| Crystal | Space group | Case | Theory | Remark | Result |
|---|---|---|---|---|---|
| Sr2AuGe2 | C2/m | - | DFT (LDA) | - | bulk modulus B 39 GPa |
| Ge3Se2Te | #156 | - | r²SCAN+rVV10 | - | bulk modulus B 40 GPa |
| B2Co3Y(11-22) surface | #191 | spin-unpolarized | RPBE | - | work function φ 3.69 eV |
| CuGeAsTe | I212121 | (112) surface | the study of adsorption in HSE06 (starting from r²SCAN+rVV10's structures) | - | DFT-HSE06 adsorption energy of atomic carbon 3.41 eV |
| SSe3Si4(100) surface | #31 | - | DFT-r2SCAN | perhaps lowered by a distortion | surface energy γ 0.09 J/m^2 |
| AlPSeZn | #160 | Ni-on-Al substitution | r²SCAN, against HSE06's band edges | - | donor ionization energy 2.90 eV; acceptor ionization energy ΔEA from the valence band edge 1.16 eV; energy separation between the deepest defect level and the nearest band edge 1.16 eV |
| Ir2Tc | #63 | - | DFT-r2SCAN | - | formation enthalpy -0.25 eV per atom |
| H3O7UV | #14 | - | r²SCAN+rVV10 | - | V/N 11.4 Å³/atom |
| Ag2MgS4Si | #121 | - | DFT-HSE06 | - | formation energy of the most stable exchange antisite pair 0.28 eV |
| Ga2GeSe | #122 | - | DFT-r2SCAN | - | total magnetic moment per atom 0.00 Bohr magnetons per atom |
| AgI3V | #12 | - | r²SCAN+U+rVV10 | - | theoretical band gap 2.59 eV |
| Au2Bi2Tl(40-1) surface | #12 | - | r²SCAN+rVV10 | - | surface energy γ 0.48 J/m^2 |
| SrGeTeO6 | P312 | - | r²SCAN+rVV10 | - | theoretical band gap 4.03 eV |
| Li7NbO6 | #146 | - | r²SCAN+rVV10 | - | formation enthalpy -2.35 eV per atom |
| Ga2MoO6 | #136 | - | r²SCANh | - | theoretical smallest valence-to-conduction band separation at the same k-point 1.85 eV; theoretical band gap with SOC 1.85 eV; crystal density 5.99 g/cm^3; decomposition energy (negative if stable) 79 meV per atom |
| wurtzite-derived Mg2N3P | - | - | r²SCAN+rVV10 | - | formation enthalpy -1.18 eV per atom |